Computed values

Task: estimate the HSE result for the point defect V_O in monoclinic O₂Zr (P2₁/c) (defect charge -1, S = 1/2, O position (4 × Zr, d_avg = 2.21 Å), ~C1 point symmetry).
Answer: sum of O atomic spin populations 0.27 electrons and sum of Zr atomic spin populations 0.73 electrons

Q: What does r²SCAN on HSE06 geometries give for Sc on Si's site in α-quartz SiO2 (P3221) (charge +1, spin 1, about C1 symmetry) (remark: a lower, rearranged state exists)?
A: The sum of O atomic spin populations is 2.03 electrons, the sum of Sc atomic spin populations is -0.02 electrons and the sum of Si atomic spin populations is -0.01 electrons.